Calculated properties

* reaction Ir(C2H4)2(acac)* → Ir(CH3C(O)CC(CH3)O)(C2H4)2* + H* on Ir(111) precovered with 2.5 acac per nm², 1.61 nm² cell, acac: acetylacetonate: harmonic transition-state theory on optB88-vdW//rev-vdW-DF2 (remark: the same calculation in rev-vdW-DF2 missed its lab check on clean surfaces' barriers; the barrier may be far too high, as the path may not begin at the reactant's lowest pose; any barrier to entering the layer is left out; may be too fast, as any rise to the separated fragments isn't counted) log10 of the reaction probability per collision from the gas (300 °C, if the layer doesn't block it) -10.9
* the reaction AlH3(N(CH3)3)* → AlH2(N(CH3)3)* + H* on Al/Co-terminated CoAl(110) precovered with 14.3 Al per nm², 0.91 nm² cell: harmonic transition-state theory on RPBE//rev-vdW-DF2 (remark: the barrier may be too high, as the path starts above the reactants' lowest state; may be too fast, as any rise to the separated fragments isn't counted) log10 of the forward rate constant in s⁻¹ (200 °C) 8.1, log10 of the forward rate constant in s⁻¹ (300 °C) 9.1, log10 of the forward rate constant in s⁻¹ (400 °C) 9.8, log10 of the reaction probability per collision from the gas (300 °C) -0.7
* α-phase Al2O3(0001) surface after hydroxylation, with an areal density of bridging OH of 15.3 nm⁻², reaction Cr(CO)6 → Cr(CO)5* + CO (neutral ligand's displacement), 1.37 nm² cell: transition-state theory on HSE06-D3(BJ)//r²SCAN+rVV10 (remark: not checked against measurements; the saddle may be that of another motion) log10 of the rate constant of crossing the barrier in s⁻¹ (from the adsorbed state, 300 °C) 0.3, log10 of the rate constant of crossing the barrier in s⁻¹ (from the adsorbed state, 400 °C) 2.3
* amorphous GaZnO_x (Ga/Zn = 1/5), Ga atom (bonded to 4 O; 3.72 Å from the defect) at an O vacancy holding one H (charge +1; as H on metal; the missing O was bonded to 4 Zn; nearest metals Zn at 1.6 Å, Zn at 2.0 Å, Zn at 2.1 Å, Zn at 2.9 Å and Zn at 3.5 Å): r²SCAN (remark: not checked against measurements; a learned potential made the glass; without the cell's charged background, about 0.2 eV higher per unit of positive charge; with the core hole its sign may differ) initial-state Ga 1s binding-energy shift (relative to its element's mean in the defect-free film) -0.04 eV, initial-state Ga 1s binding-energy shift (relative to the same atom without the defect) 0.08 eV
* clean AlN(10-10) surface, etch step *NH2 + *NH → *N + NH3(g) (NH3 forming from NH2 and a neighbouring NH; once the site has reacted with 3 HBr), 0.93 nm² cell: HSE06-D3(BJ)//r²SCAN+rVV10 (remark: the initial surface may have a lower form) calculated gap of the thin slab with its surface states (before the step) 3.81 eV, highest occupied level of the slab (before the step, relative to vacuum) -7.31 eV, lowest unoccupied level of the slab (before the step, relative to vacuum) -3.49 eV
* the reaction Cu(hfac)(vtms)* → Cu(vtms)* + hfac* on Al-terminated θ-CuAl2(001) precovered with 1.6 CH3CH(CH2)CH3 per nm², 1.83 nm² cell, hfac: hexafluoroacetylacetonate, vtms: vinyltrimethylsilane, SiC5H12: harmonic transition-state theory on optB88-vdW//rev-vdW-DF2 (remark: the same calculation in rev-vdW-DF2 missed its lab check on clean surfaces' barriers; the layer has a lower arrangement that the search missed; may be too fast, as any rise to the separated fragments isn't counted) log10 of the forward rate constant in s⁻¹ (200 °C) 10.7, log10 of the forward rate constant in s⁻¹ (300 °C) 11.1, log10 of the forward rate constant in s⁻¹ (400 °C) 11.3, log10 of the reaction probability per collision from the gas (300 °C, if the layer doesn't block it) 0.0
* SiO2(101) surface (α-cristobalite) bearing 4.9 OH/nm² as single silanols, reaction O-Ni(acac)* + H2O → O-Ni(OH)* + Hacac (co-reactant's ligand exchange; following O-H* + Ni(acac)2 → O-Ni(acac)* + Hacac; the grafted Ni is bonded to one O and one OH of the surface), 1.63 nm² cell: r²SCAN+rVV10 zero-point correction to the adsorption energy before reaction 0.11 eV, zero-point correction to the reaction energy (from the separated reactants to the separated products) 0.05 eV
* amorphous Ga2O3 (a-Ga2O3), Ga atom (bonded to 4 O; to 5 O without the defect; 2.50 Å from the defect) at interstitial H (charge -1; as a hydroxyl; nearest metals Ga at 2.3 Å, Ga at 2.3 Å, Ga at 2.4 Å, Ga at 2.5 Å and Ga at 2.9 Å): r²SCAN (remark: such values missed their lab check; a learned potential made the glass; metals trap two of the electrons; includes a lasting rearrangement of the glass) quadrupole coupling C_Q of ⁷¹Ga 16.5 MHz, field-gradient asymmetry η 0.71
* gas-phase dissociative ionization e⁻ + Sn(OH)(iPr-amd) → Sn(OH)⁺ + iPr-amd + 2 e⁻, iPr-amd: N,N'-diisopropylacetamidinato: ωB97M-V//ωB97X-D3(BJ) (remark: not checked against measurements) thermochemical threshold energy at 0 K 10.26 eV
* Si (elemental silicon) (space group Fd-3m, no. 227), Mg_i at the core of the undissociated 60° dislocation, Burgers vector 1/2⟨110⟩, line along ⟨110⟩, glide plane (111), core structure: glide set, with a 5/7 ring and its core atoms paired along the line, one defect per 15.4 Å of line: r²SCAN (remark: this method missed its lab check) binding energy to the dislocation (positive if they attract, charge +2) 1.07 eV, binding energy to the dislocation (positive if they attract, charge +1) 1.52 eV
* bare monoclinic-phase ZrO2 (-111) substrate, F atom (bonded to N; one of 3 alike) of intact adsorbed NF3, coverage 0.75 per nm²: r²SCAN ΔSCF on r²SCAN+rVV10 geometries (remark: its lab check passed, but had no case like this; at best metastable, as a reacted form is lower; less sure, as electrons probably drifted into a level that the hole pulls down) core-level F 1s binding energy (from the vacuum level of the adsorbate-free surface, calibrated to one measured line) 693.80 eV
* isolated Os⁰–Ir⁰ atom pair, lowest electronic state found, relative to the separate atoms: scalar-relativistic CCSD(T) (remark: not checked against measurements; lacks spin-orbit coupling, which matters here) interaction energy (1.1 Å apart) 182.5 eV, interaction energy (1.2 Å apart) 109.9 eV, interaction energy (1.3 Å apart) 65.03 eV, interaction energy (1.4 Å apart) 37.42 eV, interaction energy (1.5 Å apart) 20.48 eV, interaction energy (1.6 Å apart) 10.18 eV